DFT (PBEsol) predicts that GaInNSb in P3m1 has a lowest zone-centre optic mode frequency (negative when imaginary) of 52.10 cm^-1. SevenNet-0 (machine-learned potential) predicts that delafossite AgInO2 in R-3m has a lowest zone-centre optic mode frequency (negative when imaginary) of 70.97 cm^-1. MACE-MPA-0 (machine-learned potential) gives SbBO<sub>3</sub> in P2<sub>1</sub>/m a lowest zone-centre optic mode frequency (negative when imaginary) of -76.94 cm^-1. PET-OMat-S (machine-learned potential) predicts that HfGe<sub>2</sub>SiO<sub>8</sub> in Cmm2 has a lowest zone-centre optic mode frequency (negative when imaginary) of 81.50 cm^-1. PET-OMat-S (machine-learned potential) gives an isolated sheet of SnSe (on the lattice of GeSe) a lowest zone-centre optic mode frequency (negative when imaginary) of 24.88 cm^-1. Measurements on Be2C (Fm-3m) find a refractive index of 2.635. DFT (PBEsol) predicts that antifluorite Be<sub>2</sub>C has a lowest zone-centre optic mode frequency (negative when imaginary) of 652.8 cm^-1, an orientationally averaged electronic relative permittivity ε<sub>r</sub>,∞ of 7.003, a static refractive index n(0) averaged over directions of 2.646 and a n<sub>e</sub> − n<sub>o</sub> of 0.000. PET-OMat-S (machine-learned potential) gives an isolated sheet of ordered AlSe<sub>0.5</sub>S<sub>0.5</sub> (+3% biaxial strain in its plane) a lowest zone-centre optic mode frequency (negative when imaginary) of 52.58 cm^-1. DFT (PBEsol) gives tetragonal RuNb (-1% uniaxial strain along [110]) a lowest zone-centre optic mode frequency (negative when imaginary) of 137.5 cm^-1.